First-principles data

## BaSi2P2 (space group P42mc), evaluated at temperature T = 300 K
r2SCAN meta-GGA results
κL along a in a single 100 nm grain: 1.7 W/(m·K)
grain-interior phonon thermal conductivity parallel to b at 100 nm grain size: 1.7 W/(m·K)
κL along c in a single 100 nm grain: 1.5 W/(m·K)

## FeOF (space group Pnma), evaluated at temperature T = 600 K
r2SCAN+U results
κL along a in a single 100 nm grain: 2.4 W/(m·K)
grain-interior phonon thermal conductivity parallel to b at 100 nm grain size: 4.8 W/(m·K)
κL along c in a single 100 nm grain: 2.5 W/(m·K)

## NiCoFeO4 (space group Imma), evaluated at temperature T = 600 K
r2SCAN+U results
κL along a in a single 100 nm grain: 11 W/(m·K)
grain-interior phonon thermal conductivity parallel to b at 100 nm grain size: 9.4 W/(m·K)
κL along c in a single 100 nm grain: 9.3 W/(m·K)

## CeAgGe (space group P63mc), evaluated at temperature T = 300 K
r2SCAN meta-GGA results
κL along a in a single 100 nm grain: 2.0 W/(m·K)
grain-interior phonon thermal conductivity parallel to b at 100 nm grain size: 2.0 W/(m·K)
κL along c in a single 100 nm grain: 1.9 W/(m·K)

## GeSiSe3 (space group C2/m), evaluated at temperature T = 600 K
r2SCAN+rVV10 results
κL along a in a single 100 nm grain: 1.4 W/(m·K)
grain-interior phonon thermal conductivity parallel to b at 100 nm grain size: 4.0 W/(m·K)
κL along c in a single 100 nm grain: 0.33 W/(m·K)

## Mg2(BO3)F (space group Pnma), evaluated at temperature T = 300 K
r2SCAN meta-GGA results
κL along a in a single 100 nm grain: 6.1 W/(m·K)
grain-interior phonon thermal conductivity parallel to b at 100 nm grain size: 10 W/(m·K)
κL along c in a single 100 nm grain: 5.4 W/(m·K)

## Sr2TeSe (space group R-3m), at 300 K
r2SCAN+rVV10 results
κL along a in a single 100 nm grain: 5.6 W/(m·K)
grain-interior phonon thermal conductivity parallel to b at 100 nm grain size: 5.6 W/(m·K)
κL along c in a single 100 nm grain: 6.0 W/(m·K)

## BaInAlTe4 (space group P4/nbm), evaluated at temperature T = 300 K
r2SCAN+rVV10 results
κL along a in a single 100 nm grain: 1.1 W/(m·K)
grain-interior phonon thermal conductivity parallel to b at 100 nm grain size: 1.1 W/(m·K)
κL along c in a single 100 nm grain: 1.4 W/(m·K)